DFT results

the reaction AlH(CH3)2* + RuCl4* → AlH(CH3)2Cl* + RuCl3* on Al/Ru-terminated RuAl(110) | RPBE//rev-vdW-DF2 (remark: this method puts whole depositions too far uphill) | reaction energy (each species adsorbed separately) 1.02 eV